DFT results

When Ni substituting for Ti in β-Ti3Au (Pm-3n) (1 in 24) is calculated with rev-vdW-DF2 (remark: doubtful: it includes the strain energy of another functional's geometry), the energy of substitution is 0.26 eV.
When Si substituting for As in beta-As2Te3 (R-3m) (1 in 14) is calculated with HSE06+D3(BJ), the energy of substitution is 0.20 eV.